Computed values

Compound & Space group & System & Method & Remark & Result \\
\hline
GaAl$_4$N$_2$As$_3$ & #119 & using the GaAl$_4$N$_2$P$_3$ cell parameters & PBEsol & without LO-TO splitting & ω$_{max}$(Γ) 578 cm-1 \\
SnCuLa$_{3}$Se$_{7}$ & P6$_{3}$ & under uniaxial strain of -4.5% in the [11$\bar{2}$0] direction, other dimensions fixed & RS-DDH & - & calculated energy band gap 2.0 eV \\